Crystal & Symmetry & System & Method & Remark & Result \\
\hline
TaRuNiAl (110) & P4mm & 4.3-Å-thick slab & DFT (PBEsol) & - & density of states within about 0.2 eV of the Fermi level 0.677 states/eV per atom \\
TaSn3Se8 & P2/m & sheet, 1 layer & DFT (PBEsol) & - & density of states within about 0.2 eV of the Fermi level 0.155 states/eV per atom \\
half-Heusler TaCoSb (110) & - & 10.5-Å-thick slab & r²SCAN+rVV10 & doubtful & density of states within about 0.2 eV of the Fermi level 0.385 states/eV per atom \\
lautite (CuAsS) & Pnma & (100) surface, 22.3 Å film & PBE+D3 & doubtful & density of states within about 0.2 eV of the Fermi level 0.061 states/eV per atom \\
Ta$_2$Mo$_3$ (010) & Fmmm & 6.9-Å-thick slab & r2SCAN meta-GGA & - & density of states within about 0.2 eV of the Fermi level 0.960 states/eV per atom \\
NiAl (10-10) & R-3m & 5.5-Å-thick slab & DFT (PBE) & - & density of states within about 0.2 eV of the Fermi level 0.738 states/eV per atom \\
CoAl$_6$ (010) & Immm & 3.8-Å-thick slab & r2SCAN meta-GGA & - & density of states within about 0.2 eV of the Fermi level 0.425 states/eV per atom \\
CdSnPAs & R3m & - & DFT (PBE) & - & density of states within about 0.2 eV of the Fermi level 0.229 states/eV per atom; mean Fermi velocity 3.710 10⁵ m/s \\
CrN & P-6m2 & (11-20) surface, 6.6 Å film & DFT (PBE) & doubtful & density of states within about 0.2 eV of the Fermi level 0.926 states/eV per atom \\
Cu2Sb & P4/nmm & - & DFT-LDA & - & density of states within about 0.2 eV of the Fermi level 0.317 states/eV per atom \\
SbP$_2$ & P2$_1$/m & - & PBE+D3(BJ) & - & density of states within about 0.2 eV of the Fermi level 0.381 states/eV per atom \\
Cu3Pt & Pm-3m & (111) surface, 8.6 Å film & RPBE & - & density of states within about 0.2 eV of the Fermi level 0.363 states/eV per atom \\
HfSeTe & P-3m1 & sheet, 1L nanosheet & DFT-LDA & - & density of states within about 0.2 eV of the Fermi level 0.243 states/eV per atom \\
PbCrO$_4$ (010) & Cmmm & 10.1-Å-thick slab & DFT (PBEsol) & - & density of states within about 0.2 eV of the Fermi level 0.478 states/eV per atom; spin polarisation near the Fermi level 80.34 %; largest spin moment on one atom 1.706 μB \\
Cu$_5$Zn$_2$ (11-20) & R-3m & 3.9-Å-thick slab & DFT (PBEsol) & - & density of states within about 0.2 eV of the Fermi level 0.328 states/eV per atom \\
Mo (111) & Im-3m & 12.8-Å-thick slab & DFT-LDA & - & density of states within about 0.2 eV of the Fermi level 0.835 states/eV per atom \\
TaSTe & R3m & sheet, 2 layers thick & LDA (VWN) & - & density of states within about 0.2 eV of the Fermi level 0.760 states/eV per atom \\
Ru (111) & Fm-3m & 15.2-Å-thick slab & r²SCAN+rVV10 & - & density of states within about 0.2 eV of the Fermi level 1.181 states/eV per atom \\
Pt3Au2Cu & C2/m & - & DFT (PBEsol) & - & density of states within about 0.2 eV of the Fermi level 0.533 states/eV per atom \\
TaMo$_4$ & R-3m & - & DFT (PBE) & - & density of states within about 0.2 eV of the Fermi level 0.477 states/eV per atom \\
RhAl$_3$ (11-20) & P-6m2 & 5.8-Å-thick slab & DFT (PBEsol) & - & density of states within about 0.2 eV of the Fermi level 0.530 states/eV per atom \\
SrCoNiAs$_2$ (100) & I-4m2 & 6.0-Å-thick slab & DFT (PBE) & - & density of states within about 0.2 eV of the Fermi level 0.520 states/eV per atom \\
MgPb (110) & P4/mmm & 10.4-Å-thick slab & DFT (PBE) & - & density of states within about 0.2 eV of the Fermi level 0.493 states/eV per atom \\
orthorhombic Ti$_3$Sn (001) & - & 4.7-Å-thick slab & DFT (PBE) & - & density of states within about 0.2 eV of the Fermi level 1.935 states/eV per atom \\
AgCu$_2$ (11-20) & P-3m1 & 5.4-Å-thick slab & DFT (PBEsol) & - & density of states within about 0.2 eV of the Fermi level 0.412 states/eV per atom \\
HfWC (11-20) & P3m1 & 6.2-Å-thick slab & DFT (PBE) & - & density of states within about 0.2 eV of the Fermi level 0.650 states/eV per atom \\
EuGe2-type BaSi$_2$ & - & - & DFT-LDA & - & density of states within about 0.2 eV of the Fermi level 0.336 states/eV per atom \\
NiCuAl (010) & Cm & 8.2-Å-thick slab & AM05 & - & density of states within about 0.2 eV of the Fermi level 0.566 states/eV per atom \\
Fe$_2$CoNi (010) & Cm & 3.8-Å-thick slab & r²SCAN+rVV10 & - & density of states within about 0.2 eV of the Fermi level 0.773 states/eV per atom; spin polarisation near the Fermi level -64.88 %; largest spin moment on one atom 3.099 μB \\
ordered Zr$_{0.5}$Ti$_{0.5}$Si & - & (100) film, roughly 10 angstroms thick, using the ordered phase's crystallographic axes, outermost zirconium atoms replaced by tantalum & r2SCAN meta-GGA & - & density of states within about 0.2 eV of the Fermi level 0.469 states/eV per atom \\
LiZn & Pm-3m & - & DFT (PBEsol) & - & density of states within about 0.2 eV of the Fermi level 0.301 states/eV per atom; mean Fermi velocity 10.40 10⁵ m/s \\
rocksalt ZrN (110) & Fm-3m & 8.1-Å-thick slab & DFT-LDA & - & density of states within about 0.2 eV of the Fermi level 0.498 states/eV per atom \\